According to r2SCAN, Cd2Hg2Te3S [#1] (uniaxial strain ε = -3% along [001]) has a mean atomic volume of 32.6 A^3/atom. At the HSE06 level, V3Te2Se2 [C2/m] (spins alternating (010) planes) shows a calculated energy gap of 0.00 eV. According to r2SCAN, LiMgFeO3 [#44] (uniaxial [001] strain of +1.5%, laterally clamped) (remark: doubtful) has a hole conductivity effective mass (directional harmonic mean) of 1.503 mₑ. At the r2SCAN level, Zn3SnSi2O8 [#12] shows a conduction-band effective mass of 2.12 mₑ.